Calculated properties

[r²SCAN+rVV10] GdKTe4 [P4/nbm]: m* of holes parallel to the (001) plane = 0.31 mₑ, hole eff. mass (c direction) = 20 mₑ
[DFT-r2SCAN] Bi2BaF8 [C2/m] (remark: elastically unstable): ρ = 7.04 g/cm³